Simulation summary

C17H14BrNO4 (space group #2) | r²SCAN+rVV10 | size of the Br NMR quadrupolar coupling C_Q 549 MHz | highest NQR transition frequency for Br 275 MHz
Mg1 Pd1 Pt1 Sc1 (space group #99) | r2SCAN meta-GGA | size of the Mg NMR quadrupolar coupling C_Q 1.01 MHz | highest NQR transition frequency for Mg 0.303 MHz | main component V_zz of the EFG tensor at Pd -3.22 ×10²¹ V/m² | Pd-site field-gradient asymmetry parameter 0.00 | size of the Pd NMR quadrupolar coupling C_Q 51.4 MHz | highest NQR transition frequency for Pd 15.4 MHz
Bi3 Mg2 O14 Sb3 (space group #166) | r2SCAN meta-GGA | size of the Sb NMR quadrupolar coupling C_Q 196 MHz | highest NQR transition frequency for Sb 58.3 MHz
C28H38Br2Cu2N2P2PtS2 (space group P-1) | r²SCAN+rVV10 | size of the S NMR quadrupolar coupling C_Q 38.4 MHz | highest NQR transition frequency for S 21.0 MHz | main component V_zz of the EFG tensor at Br -14.6 ×10²¹ V/m² | Br-site field-gradient asymmetry parameter 0.09 | size of the Br NMR quadrupolar coupling C_Q 109 MHz | highest NQR transition frequency for Br 54.4 MHz
Sr2Ru2Ga2C (space group C2/m) | r2SCAN meta-GGA | size of the Ru NMR quadrupolar coupling C_Q 62.1 MHz | highest NQR transition frequency for Ru 18.3 MHz | main component V_zz of the EFG tensor at Ga 7.73 ×10²¹ V/m² | Ga-site field-gradient asymmetry parameter 0.80 | size of the Ga NMR quadrupolar coupling C_Q 32.0 MHz | highest NQR transition frequency for Ga 17.6 MHz
RbSeH·H2O (space group #36) | r²SCAN+rVV10 | size of the O NMR quadrupolar coupling C_Q 7.86 MHz | highest NQR transition frequency for O 2.14 MHz | main component V_zz of the EFG tensor at Se 41.8 ×10²¹ V/m² | Se-site field-gradient asymmetry parameter 0.04
Ba8Sb4H2O (space group I4/mmm) | r²SCAN+rVV10 | size of the H NMR quadrupolar coupling C_Q 0.0035 MHz | highest NQR transition frequency for H 0.0026 MHz
Al2 Ca1 Sb4 Sr2 (space group #12) | r²SCAN+rVV10 | size of the Ca NMR quadrupolar coupling C_Q 2.56 MHz | highest NQR transition frequency for Ca 0.547 MHz | main component V_zz of the EFG tensor at Al -1.43 ×10²¹ V/m² | Al-site field-gradient asymmetry parameter 0.26 | size of the Al NMR quadrupolar coupling C_Q 5.08 MHz | highest NQR transition frequency for Al 1.51 MHz
Cr1 Ga2 Mn1 Pd4 (space group #123) | r2SCAN meta-GGA | size of the Mn NMR quadrupolar coupling C_Q 7.99 MHz | highest NQR transition frequency for Mn 2.40 MHz | main component V_zz of the EFG tensor at Pd 3.87 ×10²¹ V/m² | Pd-site field-gradient asymmetry parameter 0.22 | size of the Pd NMR quadrupolar coupling C_Q 61.8 MHz | highest NQR transition frequency for Pd 18.4 MHz
Cs1 Sb1 Se2 (space group #14) | r²SCAN+rVV10 | size of the Sb NMR quadrupolar coupling C_Q 299 MHz | highest NQR transition frequency for Sb 82.7 MHz
Al1 Cu2 Y3 (space group #123) | r2SCAN meta-GGA | size of the Al NMR quadrupolar coupling C_Q 4.23 MHz | highest NQR transition frequency for Al 1.27 MHz
Mg1 Sb2 Sc6 (space group #189) | r2SCAN meta-GGA | size of the Sb NMR quadrupolar coupling C_Q 29.0 MHz | highest NQR transition frequency for Sb 8.69 MHz
Ca2 Co1 Ga4 Ge2 (space group #139) | r2SCAN meta-GGA | size of the Co NMR quadrupolar coupling C_Q 6.12 MHz | highest NQR transition frequency for Co 1.31 MHz | main component V_zz of the EFG tensor at Ga 9.19 ×10²¹ V/m² | Ga-site field-gradient asymmetry parameter 0.64 | size of the Ga NMR quadrupolar coupling C_Q 38.0 MHz | highest NQR transition frequency for Ga 20.3 MHz
In1 La1 Mn1 S3 (space group #11) | r²SCAN+rVV10 | size of the Mn NMR quadrupolar coupling C_Q 34.4 MHz | highest NQR transition frequency for Mn 9.45 MHz | main component V_zz of the EFG tensor at In -7.18 ×10²¹ V/m² | In-site field-gradient asymmetry parameter 0.35 | size of the In NMR quadrupolar coupling C_Q 134 MHz | highest NQR transition frequency for In 22.1 MHz
VNi4Pd3 (space group I4/mmm) | r2SCAN meta-GGA | size of the Ni NMR quadrupolar coupling C_Q 9.00 MHz | highest NQR transition frequency for Ni 4.51 MHz
Ca1 I5 K2 Li1 (space group #36) | r²SCAN+rVV10 | size of the Ca NMR quadrupolar coupling C_Q 1.21 MHz | highest NQR transition frequency for Ca 0.252 MHz
C1 Nb1 Sc1 Sn1 (space group #187) | r2SCAN meta-GGA | size of the Nb NMR quadrupolar coupling C_Q 19.9 MHz | highest NQR transition frequency for Nb 3.32 MHz | main component V_zz of the EFG tensor at C -0.18 ×10²¹ V/m² | C-site field-gradient asymmetry parameter 0.00
Ba1 Bi2 La1 S6 (space group #14) | r²SCAN+rVV10 | size of the La NMR quadrupolar coupling C_Q 26.6 MHz | highest NQR transition frequency for La 5.24 MHz
Pd1 Te2 V1 (space group #53) | r²SCAN+rVV10 | size of the V NMR quadrupolar coupling C_Q 2.25 MHz | highest NQR transition frequency for V 0.482 MHz
RbLiNpS3 (space group Cmcm) | r²SCAN+rVV10 | size of the Li NMR quadrupolar coupling C_Q 0.055 MHz | highest NQR transition frequency for Li 0.031 MHz
BaPdPtIn2 (space group P4/nmm) | r2SCAN meta-GGA | size of the Pd NMR quadrupolar coupling C_Q 136 MHz | highest NQR transition frequency for Pd 40.7 MHz
Ni1 O6 Pt2 (space group #162) | r²SCAN+U | size of the O NMR quadrupolar coupling C_Q 6.26 MHz | highest NQR transition frequency for O 1.85 MHz
La2 Rh4 Sc1 Si3 (space group #115) | r2SCAN meta-GGA | size of the Sc NMR quadrupolar coupling C_Q 17.6 MHz | highest NQR transition frequency for Sc 3.77 MHz
Cl6 Cs1 Sb1 Tl2 (space group #146) | r²SCAN+rVV10 | size of the Sb NMR quadrupolar coupling C_Q 74.3 MHz | highest NQR transition frequency for Sb 22.3 MHz
CsLiPaTe3 (space group P21/m) | r²SCAN+rVV10 | size of the Li NMR quadrupolar coupling C_Q 0.032 MHz | highest NQR transition frequency for Li 0.019 MHz
C7H7MnN7O (space group #9) | r²SCAN+rVV10 | size of the O NMR quadrupolar coupling C_Q 9.96 MHz | highest NQR transition frequency for O 2.98 MHz
Ti2Pd8As (space group Immm) | r2SCAN meta-GGA | size of the As NMR quadrupolar coupling C_Q 70.1 MHz | highest NQR transition frequency for As 37.9 MHz
I6 K3 Li1 Na2 (space group #12) | r²SCAN+rVV10 | size of the Li NMR quadrupolar coupling C_Q 0.0083 MHz | highest NQR transition frequency for Li 0.0042 MHz
CaPdAuGe (space group P4/nmm) | r2SCAN meta-GGA | size of the Pd NMR quadrupolar coupling C_Q 18.1 MHz | highest NQR transition frequency for Pd 5.42 MHz | main component V_zz of the EFG tensor at Ge 2.64 ×10²¹ V/m² | Ge-site field-gradient asymmetry parameter 0.00 | size of the Ge NMR quadrupolar coupling C_Q 12.5 MHz | highest NQR transition frequency for Ge 2.08 MHz
Cr1 Te8 Ti3 (space group #166) | r²SCAN+rVV10 | size of the Ti NMR quadrupolar coupling C_Q 16.7 MHz | highest NQR transition frequency for Ti 3.59 MHz
Rb2KTl3Cl6 (space group C2/m) | r²SCAN+rVV10 | size of the K NMR quadrupolar coupling C_Q 0.733 MHz | highest NQR transition frequency for K 0.384 MHz
Ir2 Mg2 Pd1 Y3 Zn1 (space group #38) | r2SCAN meta-GGA | size of the Pd NMR quadrupolar coupling C_Q 84.7 MHz | highest NQR transition frequency for Pd 23.4 MHz | main component V_zz of the EFG tensor at Zn -1.75 ×10²¹ V/m² | Zn-site field-gradient asymmetry parameter 0.13 | size of the Zn NMR quadrupolar coupling C_Q 5.17 MHz | highest NQR transition frequency for Zn 1.54 MHz